Relaxed structures from a DFT study of these cases:
- a Ge dangling bond (backed by three Si) with added Cl near the interface of SiO2 on relaxed Si0.75Ge0.25(001)
- a Ge dangling bond (backed by three Si) near the interface of SiO2 on relaxed Si0.75Ge0.25(001)

They can include metastable forms and reference structures, such as a clean host or a free molecule. Learned potentials proposed many of the starting structures, and made any amorphous part.

A periodic cell (ClGe24H3O72Si112, charge +2), relaxed in r2SCAN:
212
Lattice="10.9898 0 0 0 10.9898 0 0.0872 0.6446 30.3031" pbc="T T T"
O 10.377 5.371 0.053
O 10.942 0.357 0.333
O 5.602 9.242 0.422
Ge 6.62 1.24 0.496
Ge 1.547 7.103 0.478
O 3.585 10.886 0.456
Si 4.64 4.695 0.675
Si 6.551 6.23 0.698
Si 0.996 1.517 0.826
Si 9.87 10.19 0.775
Si 9.435 4.346 0.871
Si 5.821 8.246 1.697
Si 2.778 0.368 1.821
Si 5.585 2.91 1.915
Si 2.816 5.637 1.897
Si 0.117 8.494 1.914
Si 8.186 0.214 2.032
Si 10.83 2.979 2.158
Si 8.174 5.647 2.28
Si 4.169 7.124 3.157
Si 1.542 9.815 3.224
Si 4.166 1.607 3.265
Si 1.431 4.3 3.293
Si 9.687 7.128 3.299
Si 6.968 9.656 3.277
Si 9.515 1.562 3.44
Si 6.889 4.154 3.465
Ge 5.516 0.103 4.614
Si 2.857 8.446 4.643
Ge 0.059 0.14 4.653
Si 2.806 2.942 4.68
Ge 0.042 5.685 4.686
Ge 5.454 5.678 4.659
Si 8.345 8.439 4.735
Si 8.256 2.905 4.881
Ge 6.874 1.476 6.132
Ge 1.436 1.56 6.067
Si 4.124 4.297 6.09
Si 9.667 4.304 6.117
Ge 6.931 7.034 6.059
Ge 1.461 7.086 6.055
Si 4.161 9.775 6.067
Si 9.69 9.781 6.104
Si 0.049 2.93 7.476
Si 5.496 2.924 7.479
Si 2.79 5.671 7.48
Si 8.291 5.659 7.489
Si 0.057 8.427 7.489
Si 5.536 8.427 7.456
Si 2.812 11.144 7.465
Si 8.316 11.123 7.499
Si 4.14 1.553 8.823
Si 9.662 1.555 8.815
Si 1.431 4.281 8.814
Si 6.926 4.26 8.811
Si 4.161 7.059 8.799
Si 9.647 7.055 8.817
Si 1.452 9.775 8.826
Si 6.926 9.764 8.813
Si 2.803 2.938 10.203
Si 8.314 2.918 10.203
Ge 5.519 5.648 10.195
Ge 11.003 5.633 10.206
Si 2.82 8.416 10.215
Si 8.28 8.422 10.197
Ge 0.052 11.154 10.222
Ge 5.542 11.156 10.213
Ge 1.453 1.587 11.628
Ge 6.95 1.576 11.628
Si 4.147 4.279 11.592
Si 9.643 4.254 11.613
Ge 1.44 7.011 11.591
Ge 6.914 7.05 11.599
Si 4.174 9.77 11.592
Si 9.631 9.766 11.564
Si 10.975 8.38 12.914
Si 0.046 2.954 13.035
Si 5.551 2.994 12.99
Si 2.784 5.594 13.013
Si 8.277 5.634 12.966
Si 5.503 8.407 13.002
Si 8.332 11.139 12.994
Si 2.86 11.166 12.972
Si 1.384 9.767 14.153
Si 4.251 1.582 14.319
Si 4.082 7.034 14.328
Si 9.661 6.959 14.295
Si 6.973 9.722 14.301
Si 9.661 1.577 14.352
Si 6.873 4.392 14.392
Si 1.445 4.253 14.457
Si 2.649 8.408 15.585
Si 8.294 3.007 15.663
Si 8.338 8.347 15.655
Ge 0.081 11.12 15.654
Ge 5.672 11.151 15.675
Si 2.836 2.817 15.783
Ge 0.059 5.7 15.839
Ge 5.454 5.798 15.827
Ge 3.75 10.131 16.737
Si 2.013 0.807 16.868
Si 10.115 9.311 16.852
Si 7.103 1.557 17.015
Si 0.88 7.683 16.98
Si 4.189 4.24 17.141
Ge 9.753 4.119 17.225
Si 6.893 7.231 17.161
H 10.771 3.056 17.654
O 8.344 0.909 17.893
O 7.524 6.081 18.112
O 3.236 5.057 18.238
O 6.333 8.389 18.181
H 3.954 9.729 18.186
Si 5.476 2.615 18.307
O 9.709 9.715 18.396
O 1.833 0.669 18.521
O 1.111 7.597 18.619
O 4.314 1.522 18.694
Si 8.73 5.419 18.962
Si 8.835 10.902 19.071
Si 2.875 1.515 19.442
O 2.18 2.955 19.415
O 0.844 5.145 19.409
O 9.738 6.612 19.425
Si 2.325 4.531 19.485
O 6.17 3.076 19.691
Si 0.344 6.658 19.7
Si 6.469 9.029 19.673
O 7.481 10.284 19.705
O 9.759 0.696 20.152
O 5.008 9.529 20.187
O 8.087 4.738 20.286
O 7.004 7.927 20.747
Si 6.637 4.182 20.764
O 5.517 5.346 20.774
O 3.148 1.053 20.947
O 2.95 4.885 20.92
O 3.792 7.329 20.947
O 0.681 7.086 21.207
Si 4.135 5.83 21.445
Si 4.212 8.815 21.421
Si 10.28 11.304 21.647
O 9.86 9.76 21.841
O 2.908 9.635 21.872
O 0.877 11.405 21.941
Si 2.465 11.177 22.124
O 6.75 3.458 22.185
Si 6.754 7.929 22.355
O 5.307 8.635 22.622
O 9.508 1.215 22.726
Si 0.543 6.826 22.794
O 6.808 6.423 22.92
O 4.159 5.734 23.058
O 10.973 5.356 23.158
O 7.88 8.725 23.154
Si 9.445 9.035 23.217
O 10.443 7.812 23.423
O 1.954 7.044 23.534
O 3.023 0.615 23.575
Si 6.391 3.069 23.709
O 4.94 2.388 23.82
O 9.499 3.458 23.935
Si 9.033 1.945 24.076
O 7.427 1.935 24.2
Si 3.189 6.286 24.237
Si 9.989 4.905 24.358
Si 7.119 5.913 24.431
O 9.595 9.949 24.503
Si 3.931 1.431 24.637
O 6.495 4.427 24.602
O 8.72 5.874 24.591
O 2.719 5.024 25.118
O 3.941 7.353 25.182
O 9.637 1.322 25.445
O 2.949 2.412 25.467
O 6.519 6.971 25.503
O 4.711 11.475 25.714
O 10.769 4.849 25.769
Si 10.057 10.788 25.757
O 0.671 10.693 25.939
Si 3.081 3.857 26.157
Si 5.168 7.528 26.218
O 5.254 9.076 26.687
O 4.535 4.081 26.831
Si 4.516 10.488 26.994
O 9.365 10.174 27.097
O 2.927 10.267 27.171
Si 10.494 4.951 27.341
Si 1.453 10.842 27.345
O 2.091 3.893 27.414
O 4.931 6.606 27.531
O 9 5.486 27.69
O 1.392 1.387 27.806
Si 5.083 5.062 27.982
O 0.541 6.054 27.954
O 10.681 3.501 28.072
O 6.619 4.601 28.183
Si 1.188 2.897 28.275
O 5.045 11.111 28.424
Si 10.035 9.621 28.453
O 0.633 9.986 28.459
O 9.99 8.028 28.689
Si 7.886 5.328 28.838
Si 0.112 6.966 29.211
O 4.345 4.918 29.431
O 7.372 6.739 29.508
H 7.479 2.393 29.602
Cl 3.346 8.586 29.743
O 9.266 10.305 29.703
O 1.623 2.982 29.833
Si 5.122 11.248 30.048
O 8.486 4.4 30.053

A periodic cell (ClGe24H3O72Si112, charge +2), relaxed in r2SCAN:
212
Lattice="10.9898 0 0 0 10.9898 0 0.0872 0.6446 30.3031" pbc="T T T"
O 10.936 0.377 0.308
Ge 6.585 1.145 0.502
Ge 1.507 7.128 0.453
O 3.564 10.79 0.538
Si 4.358 4.471 0.615
O 5.495 5.627 0.57
Si 6.797 6.593 0.589
Si 0.998 1.527 0.821
Si 9.432 4.401 0.85
Si 9.873 10.21 0.771
Si 5.688 8.523 1.517
Si 2.741 0.361 1.86
Si 5.528 2.841 1.886
Si 2.71 5.631 1.886
Si 0.115 8.524 1.914
Si 8.212 0.256 2.032
Si 10.817 3.01 2.123
Si 8.219 5.749 2.242
Si 4.174 7.165 3.029
Si 6.921 9.714 3.209
Si 1.512 9.836 3.249
Si 4.127 1.61 3.294
Si 6.855 4.22 3.345
Si 1.369 4.328 3.317
Si 9.704 7.176 3.324
Si 9.515 1.612 3.428
Ge 5.505 0.127 4.615
Ge 5.433 5.723 4.583
Si 2.865 8.447 4.598
Ge 0.031 0.175 4.658
Si 2.774 2.973 4.68
Ge 0.016 5.718 4.719
Si 8.298 8.485 4.691
Si 8.215 2.971 4.813
Ge 1.467 7.113 6.047
Ge 6.906 7.057 6.02
Si 4.149 9.782 6.047
Ge 6.863 1.529 6.098
Ge 1.416 1.583 6.07
Si 4.114 4.344 6.05
Si 9.625 4.329 6.107
Si 9.647 9.813 6.081
Si 2.799 0.168 7.449
Si 5.521 8.442 7.439
Si 8.294 0.176 7.48
Si 5.48 2.961 7.452
Si 11.009 2.953 7.465
Si 2.784 5.694 7.47
Si 8.261 5.687 7.473
Si 0.036 8.456 7.461
Si 4.132 1.574 8.8
Si 9.648 1.573 8.81
Si 1.417 4.3 8.797
Si 6.909 4.282 8.803
Si 4.154 7.073 8.795
Si 9.635 7.075 8.795
Si 1.435 9.791 8.811
Si 6.913 9.787 8.791
Si 8.299 2.936 10.195
Si 2.79 2.952 10.186
Ge 5.506 5.664 10.192
Ge 10.991 5.651 10.192
Si 2.804 8.43 10.201
Si 8.271 8.443 10.18
Ge 0.04 11.17 10.213
Ge 5.53 11.176 10.197
Ge 1.45 1.596 11.619
Ge 6.945 1.582 11.624
Si 4.14 4.283 11.585
Si 9.638 4.265 11.604
Ge 1.435 7.019 11.585
Ge 6.913 7.061 11.589
Si 4.167 9.78 11.579
Si 9.627 9.773 11.556
Si 10.971 8.388 12.91
Si 0.042 2.96 13.027
Si 5.543 2.999 12.988
Si 2.779 5.598 13.008
Si 8.272 5.64 12.96
Si 5.498 8.414 12.991
Si 8.328 11.143 12.991
Si 2.857 11.173 12.964
Si 1.387 9.771 14.151
Si 4.252 1.579 14.32
Si 4.087 7.033 14.325
Si 9.662 6.957 14.29
Si 6.973 9.717 14.298
Si 9.666 1.575 14.35
Si 6.874 4.391 14.392
Si 1.447 4.248 14.455
Si 2.652 8.408 15.581
Si 8.295 2.999 15.664
Si 8.337 8.338 15.654
Ge 0.09 11.121 15.657
Ge 5.676 11.146 15.676
Si 2.836 2.808 15.787
Ge 0.059 5.694 15.832
Ge 5.455 5.796 15.834
Ge 3.758 10.122 16.745
Si 10.122 9.302 16.839
Si 2.021 0.799 16.888
Si 7.114 1.542 17.023
Si 0.884 7.673 16.973
Si 4.194 4.225 17.145
Ge 9.763 4.107 17.222
Si 6.908 7.213 17.178
H 10.789 3.046 17.638
O 8.353 0.898 17.91
O 7.531 6.047 18.118
O 3.238 5.034 18.246
O 6.378 8.37 18.217
H 3.976 9.709 18.189
Si 5.484 2.598 18.313
O 9.725 9.697 18.386
O 1.847 0.659 18.543
O 1.111 7.583 18.613
O 4.32 1.513 18.716
Si 8.741 5.391 18.971
Si 8.869 10.887 19.077
O 0.856 5.137 19.433
O 9.741 6.593 19.427
Si 2.885 1.501 19.474
O 2.185 2.94 19.452
Si 2.335 4.517 19.501
O 6.194 3.05 19.692
Si 0.346 6.651 19.702
Si 6.517 9.011 19.707
O 7.529 10.266 19.738
O 9.825 0.666 20.144
O 5.055 9.516 20.213
O 8.11 4.702 20.3
Si 6.661 4.142 20.777
O 5.553 5.317 20.785
O 7.046 7.912 20.791
O 2.974 4.88 20.927
O 3.165 1.04 20.981
O 3.847 7.31 20.96
O 0.671 7.105 21.207
Si 4.257 8.796 21.44
Si 4.173 5.807 21.452
Si 10.326 11.284 21.649
O 2.945 9.605 21.88
O 9.855 9.756 21.859
O 0.918 11.353 21.988
O 6.746 3.403 22.195
Si 2.511 11.142 22.162
Si 6.784 7.911 22.399
O 9.568 1.236 22.698
O 5.342 8.629 22.653
Si 0.559 6.838 22.795
O 6.804 6.407 22.972
O 4.193 5.695 23.063
O 10.963 5.379 23.156
O 7.917 8.687 23.211
Si 9.473 9.043 23.251
O 1.989 7.012 23.505
O 10.506 7.849 23.467
O 3.099 0.537 23.621
Si 6.434 3.009 23.728
O 4.998 2.309 23.893
O 9.463 3.489 23.875
Si 9.089 1.954 24.049
O 7.486 1.877 24.199
Si 3.203 6.242 24.224
Si 9.983 4.911 24.35
Si 7.125 5.874 24.474
O 9.613 9.99 24.518
O 6.549 4.367 24.615
O 8.73 5.89 24.624
Si 3.981 1.359 24.708
O 2.721 4.968 25.083
O 3.935 7.309 25.184
O 9.754 1.376 25.411
O 2.967 2.357 25.479
O 6.492 6.87 25.588
O 10.764 4.781 25.755
Si 10.113 10.832 25.757
O 4.741 11.447 25.851
O 0.721 10.674 25.963
Si 3.099 3.817 26.135
Si 5.131 7.46 26.256
O 5.254 9.006 26.714
O 4.566 4.056 26.787
O 9.393 10.27 27.106
Si 4.547 10.409 27.102
Si 10.488 4.918 27.324
O 2.95 10.242 27.257
O 2.112 3.887 27.394
Si 1.483 10.843 27.38
O 4.801 6.572 27.577
O 8.981 5.424 27.66
O 1.431 1.393 27.811
O 0.532 6.049 27.896
Si 4.998 5.025 28.002
O 10.706 3.491 28.09
Si 1.22 2.902 28.279
O 6.552 4.716 28.291
Si 10.044 9.653 28.444
O 0.639 10.022 28.501
O 10.017 8.05 28.587
O 5.104 10.863 28.599
Si 7.886 5.406 28.84
Si 0.114 6.981 29.14
O 4.145 4.721 29.364
O 7.578 6.917 29.427
H 7.312 2.328 29.537
O 9.259 10.276 29.719
O 1.657 2.985 29.836
Cl 3.377 8.558 29.754
O 8.428 4.465 30.076
Si 5.118 10.985 30.249
O 10.468 6.023 30.28

A periodic cell (ClGe24H3O72Si112, charge +2), relaxed in r2SCAN:
212
Lattice="10.9898 0 0 0 10.9898 0 0.0872 0.6446 30.3031" pbc="T T T"
O 10.25 5.484 0.119
O 10.931 0.4 0.297
Si 6.465 6.292 0.367
Ge 6.706 1.255 0.534
Ge 1.566 7.1 0.492
O 3.606 10.882 0.492
Si 4.612 4.688 0.58
O 6.096 7.897 0.598
Si 9.914 10.175 0.737
Si 0.945 1.58 0.843
Si 9.287 4.501 0.96
Si 2.729 0.401 1.88
Si 5.569 2.948 1.89
Si 2.834 5.61 1.885
Si 0.137 8.501 1.897
Si 8.243 0.151 2.038
Si 10.754 3.057 2.174
Si 7.901 5.937 2.304
Si 6.043 7.935 2.28
Si 1.554 9.793 3.248
Si 4.166 1.631 3.276
Si 1.426 4.3 3.311
Si 4.159 6.973 3.325
Si 9.693 7.179 3.314
Si 7.001 9.738 3.412
Si 9.523 1.563 3.462
Si 6.872 4.191 3.459
Ge 0.068 0.129 4.66
Ge 5.494 0.16 4.673
Si 2.796 2.945 4.697
Ge 0.037 5.704 4.675
Si 2.862 8.443 4.68
Ge 5.441 5.567 4.804
Si 8.386 8.454 4.808
Si 8.261 2.928 4.853
Ge 1.432 1.556 6.088
Si 9.667 4.318 6.122
Ge 6.935 7.03 6.1
Ge 1.443 7.099 6.091
Si 4.159 9.781 6.105
Ge 6.879 1.529 6.164
Si 4.081 4.245 6.198
Si 9.709 9.804 6.169
Si 8.314 0.169 7.507
Si 0.042 2.94 7.47
Si 5.492 2.908 7.537
Si 2.759 5.676 7.507
Si 8.305 5.658 7.504
Si 0.061 8.436 7.524
Si 5.537 8.434 7.468
Si 2.802 11.147 7.484
Si 9.668 1.571 8.836
Si 1.41 4.281 8.842
Si 6.93 4.267 8.841
Si 4.155 7.064 8.818
Si 9.649 7.057 8.847
Si 6.93 9.776 8.825
Si 4.137 1.536 8.867
Si 1.455 9.779 8.864
Si 2.797 2.941 10.203
Si 8.317 2.925 10.208
Ge 10.996 5.631 10.219
Ge 5.518 5.657 10.192
Si 2.825 8.419 10.223
Si 8.282 8.432 10.193
Ge 5.543 11.146 10.226
Ge 0.05 11.165 10.226
Ge 1.454 1.594 11.641
Ge 6.954 1.577 11.636
Si 4.147 4.282 11.594
Si 9.638 4.256 11.63
Ge 1.44 7.013 11.603
Ge 6.914 7.061 11.603
Si 4.176 9.767 11.613
Si 9.631 9.771 11.572
Si 10.975 8.382 12.903
Si 0.046 2.958 13.03
Si 5.551 2.998 12.976
Si 2.789 5.595 13.003
Si 8.274 5.642 12.955
Si 5.508 8.407 13.001
Si 8.334 11.142 12.988
Si 2.861 11.17 12.967
Si 1.382 9.769 14.149
Si 4.255 1.588 14.312
Si 9.661 1.581 14.346
Si 4.089 7.031 14.327
Si 9.658 6.963 14.291
Si 6.973 9.727 14.302
Si 1.448 4.257 14.448
Si 6.874 4.399 14.379
Si 8.295 3.014 15.641
Si 2.653 8.408 15.57
Si 8.34 8.352 15.648
Ge 0.078 11.123 15.641
Ge 5.675 11.158 15.661
Si 2.833 2.82 15.764
Ge 0.066 5.706 15.819
Ge 5.466 5.801 15.816
Ge 3.752 10.133 16.718
Si 2.012 0.808 16.843
Si 10.122 9.31 16.837
Si 7.109 1.565 16.994
Si 0.888 7.683 16.966
Si 4.2 4.233 17.11
Ge 9.763 4.12 17.195
Si 6.902 7.231 17.159
H 10.777 3.055 17.631
O 8.359 0.916 17.864
O 7.541 6.089 18.117
O 3.267 5.06 18.224
O 6.341 8.379 18.199
H 3.951 9.731 18.168
Si 5.478 2.613 18.277
O 9.713 9.712 18.386
O 1.835 0.671 18.502
O 1.12 7.589 18.611
O 4.334 1.5 18.672
Si 8.751 5.406 18.942
Si 8.841 10.908 19.038
Si 2.893 1.503 19.409
O 2.218 2.95 19.407
O 0.871 5.123 19.383
O 9.758 6.588 19.441
Si 2.358 4.526 19.461
O 6.123 3.104 19.68
Si 0.368 6.632 19.68
Si 6.485 9.046 19.672
O 7.484 10.309 19.687
O 9.762 0.699 20.13
O 5.026 9.547 20.198
O 8.101 4.714 20.265
Si 6.638 4.198 20.732
O 5.557 5.398 20.784
O 7.039 7.979 20.777
O 3.153 1.035 20.919
O 2.984 4.887 20.899
O 3.801 7.346 20.938
O 0.736 7.022 21.198
Si 4.152 5.849 21.423
Si 4.223 8.828 21.416
Si 10.275 11.286 21.614
O 9.891 9.729 21.799
O 2.903 9.627 21.866
O 0.867 11.416 21.927
Si 2.453 11.17 22.085
O 6.733 3.473 22.16
Si 6.778 7.989 22.38
O 5.307 8.649 22.636
O 9.465 1.154 22.707
Si 0.545 6.772 22.774
O 6.873 6.481 22.944
O 4.158 5.761 23.043
O 11.03 5.29 23.183
O 7.881 8.826 23.192
Si 9.475 9.016 23.178
O 10.35 7.696 23.32
O 3.008 0.612 23.541
O 1.927 7.058 23.566
Si 6.366 3.089 23.674
O 4.91 2.418 23.814
O 9.515 3.407 23.925
Si 8.989 1.911 24.037
O 7.386 1.938 24.161
Si 3.185 6.292 24.222
Si 10.025 4.843 24.366
Si 7.164 5.908 24.428
O 9.825 9.877 24.468
Si 3.905 1.431 24.592
O 6.492 4.439 24.575
O 8.758 5.81 24.627
O 2.716 5.017 25.095
O 3.96 7.327 25.194
O 9.534 1.264 25.418
O 2.916 2.387 25.446
O 6.563 6.948 25.527
Si 10.091 10.784 25.729
O 4.684 11.447 25.664
O 10.815 4.762 25.78
O 0.696 10.871 25.982
Si 3.076 3.838 26.114
Si 5.198 7.485 26.216
O 5.289 9.043 26.691
O 4.551 4.038 26.759
Si 4.492 10.43 26.905
O 9.401 10.124 27.049
O 2.926 10.149 27.115
O 2.131 3.881 27.411
Si 10.53 4.799 27.351
Si 1.509 10.848 27.366
O 4.961 6.554 27.531
O 9.01 5.268 27.665
O 1.679 1.347 27.941
Si 5.07 4.992 27.94
O 10.748 3.331 28.042
O 0.514 5.902 28.058
O 6.589 4.483 28.198
Si 1.294 2.857 28.308
Si 10.068 9.594 28.413
O 0.655 9.997 28.449
O 4.994 11.125 28.362
O 10.052 7.995 28.601
Si 7.882 5.215 28.79
Si 0.109 6.927 29.231
O 7.401 6.705 29.297
O 4.286 4.827 29.364
H 7.472 2.236 29.52
O 9.302 10.271 29.67
Cl 3.384 8.689 29.847
O 1.661 3.033 29.874
Si 5.011 11.561 29.896
O 8.415 4.429 30.132

A periodic cell (ClGe24H3O72Si112, charge +2), relaxed in r2SCAN:
212
Lattice="10.9898 0 0 0 10.9898 0 0.0872 0.6446 30.3031" pbc="T T T"
O 10.392 5.363 0.001
O 10.98 0.359 0.312
Si 6.116 6.495 0.271
Ge 6.767 1.313 0.515
Ge 1.561 7.13 0.485
O 3.715 10.851 0.524
Si 4.527 4.678 0.583
Si 1.023 1.529 0.818
Si 9.92 10.187 0.779
Si 9.41 4.44 0.888
O 7.08 6.717 1.702
Si 2.8 0.402 1.869
Si 5.626 2.998 1.888
Si 2.793 5.624 1.895
Si 0.164 8.517 1.926
Si 5.851 8.076 1.99
Si 8.258 0.194 2.054
Si 10.819 3.001 2.128
Si 8.304 5.721 2.449
Si 4.206 1.661 3.269
Si 1.42 4.296 3.315
Si 4.157 7.003 3.295
Si 6.97 9.728 3.329
Si 1.591 9.824 3.253
Si 9.814 7.184 3.419
Si 9.563 1.572 3.468
Si 6.948 4.171 3.51
Ge 5.519 0.153 4.643
Ge 0.09 0.143 4.665
Si 2.817 2.959 4.684
Ge 5.491 5.613 4.748
Si 2.876 8.449 4.673
Ge 0.107 5.682 4.754
Si 8.367 8.46 4.762
Si 8.306 2.895 4.895
Ge 1.462 1.566 6.089
Ge 6.958 7.043 6.098
Ge 1.502 7.095 6.125
Si 4.182 9.785 6.096
Si 9.708 9.806 6.141
Ge 6.907 1.494 6.172
Si 4.128 4.266 6.155
Si 9.694 4.309 6.157
Si 0.074 2.934 7.488
Si 5.515 2.909 7.507
Si 2.822 5.672 7.514
Si 8.318 5.66 7.504
Si 0.067 8.433 7.504
Si 5.56 8.44 7.462
Si 2.825 11.146 7.474
Si 8.341 11.141 7.518
Si 9.689 1.564 8.843
Si 1.447 4.285 8.842
Si 6.943 4.266 8.834
Si 4.192 7.069 8.827
Si 9.664 7.058 8.844
Si 1.461 9.784 8.849
Si 6.949 9.771 8.833
Si 4.155 1.545 8.853
Si 2.819 2.938 10.204
Si 8.332 2.925 10.201
Ge 11.016 5.631 10.21
Ge 5.542 5.653 10.197
Si 2.835 8.42 10.21
Si 8.297 8.426 10.198
Ge 0.068 11.158 10.23
Ge 5.558 11.152 10.216
Ge 1.468 1.595 11.642
Ge 6.966 1.579 11.632
Si 4.162 4.283 11.596
Si 9.652 4.258 11.625
Ge 1.452 7.016 11.597
Ge 6.931 7.055 11.611
Si 4.184 9.772 11.603
Si 9.643 9.768 11.575
Si 10.986 8.378 12.903
Si 0.056 2.957 13.027
Si 5.563 2.996 12.974
Si 2.795 5.596 12.998
Si 8.288 5.636 12.961
Si 5.514 8.407 12.992
Si 8.341 11.141 12.985
Si 2.871 11.168 12.966
Si 1.388 9.769 14.148
Si 4.262 1.589 14.31
Si 9.664 1.583 14.344
Si 4.089 7.034 14.321
Si 9.67 6.96 14.294
Si 6.978 9.726 14.297
Si 1.454 4.259 14.448
Si 6.88 4.394 14.383
Si 8.296 3.007 15.648
Si 8.343 8.348 15.644
Si 2.654 8.407 15.571
Ge 0.079 11.122 15.635
Ge 5.677 11.155 15.657
Si 2.838 2.82 15.764
Ge 0.072 5.704 15.826
Ge 5.457 5.796 15.809
Ge 3.753 10.135 16.714
Si 2.011 0.808 16.837
Si 10.12 9.313 16.837
Si 7.096 1.562 16.997
Si 0.887 7.685 16.968
Si 4.189 4.24 17.124
Si 6.895 7.222 17.141
Ge 9.759 4.12 17.2
H 10.772 3.058 17.648
O 8.33 0.908 17.885
O 7.519 6.078 18.108
O 3.236 5.054 18.232
O 6.327 8.374 18.174
H 3.951 9.743 18.166
Si 5.471 2.618 18.285
O 9.714 9.717 18.386
O 1.827 0.666 18.495
O 1.11 7.597 18.616
O 4.313 1.522 18.681
Si 8.733 5.409 18.939
Si 8.826 10.896 19.049
Si 2.868 1.51 19.41
O 2.167 2.948 19.407
O 0.844 5.143 19.414
O 9.732 6.606 19.42
Si 2.322 4.523 19.469
O 6.15 3.074 19.686
Si 0.337 6.655 19.684
Si 6.465 9.02 19.656
O 7.481 10.269 19.699
O 9.739 0.693 20.145
O 5.005 9.525 20.179
O 8.089 4.729 20.27
Si 6.638 4.18 20.739
O 6.99 7.923 20.748
O 5.526 5.354 20.778
O 3.131 1.04 20.919
O 2.954 4.865 20.91
O 3.777 7.319 20.92
O 0.66 7.08 21.204
Si 4.129 5.824 21.42
Si 4.195 8.805 21.392
Si 10.258 11.298 21.63
O 2.884 9.616 21.843
O 9.831 9.757 21.842
O 0.855 11.391 21.929
Si 2.442 11.159 22.079
O 6.75 3.462 22.171
Si 6.726 7.931 22.349
O 5.272 8.623 22.615
O 9.498 1.208 22.723
Si 0.51 6.824 22.784
O 6.787 6.431 22.935
O 4.142 5.748 23.041
O 10.951 5.354 23.173
O 7.842 8.733 23.161
Si 9.41 9.031 23.21
O 10.402 7.802 23.417
O 3.006 0.594 23.538
O 1.919 7.049 23.536
Si 6.376 3.066 23.681
O 4.918 2.393 23.795
O 9.458 3.458 23.929
Si 9.006 1.94 24.06
O 7.399 1.922 24.186
Si 3.156 6.276 24.209
Si 9.958 4.899 24.36
Si 7.096 5.902 24.431
O 9.562 9.932 24.511
Si 3.91 1.418 24.581
O 6.476 4.413 24.594
O 8.694 5.871 24.616
O 2.685 4.992 25.067
O 3.896 7.319 25.2
O 9.605 1.323 25.438
O 2.928 2.371 25.447
O 6.482 6.933 25.535
Si 10.027 10.79 25.745
O 4.702 11.445 25.654
O 10.728 4.814 25.78
O 0.646 10.695 25.922
Si 3.049 3.831 26.104
Si 5.126 7.49 26.224
O 5.216 9.045 26.705
O 4.516 4.057 26.767
Si 4.483 10.468 26.92
O 9.349 10.192 27.104
O 2.907 10.291 27.161
Si 10.472 4.958 27.348
Si 1.424 10.857 27.323
O 2.074 3.887 27.375
O 4.88 6.581 27.559
O 8.968 5.475 27.707
O 1.361 1.398 27.786
O 0.523 6.084 27.914
Si 5.02 5.014 27.95
O 10.679 3.53 28.121
O 6.563 4.593 28.211
Si 1.185 2.908 28.271
O 0.63 9.991 28.445
O 5.047 11.139 28.364
Si 10.029 9.635 28.453
O 9.985 8.042 28.692
Si 7.831 5.353 28.829
Si 0.13 6.988 29.189
O 4.23 4.804 29.366
O 7.298 6.815 29.407
H 7.552 2.286 29.509
O 9.277 10.318 29.713
O 1.678 2.966 29.811
Cl 3.371 8.726 29.808
Si 5.106 11.554 29.908
O 8.383 4.511 30.118
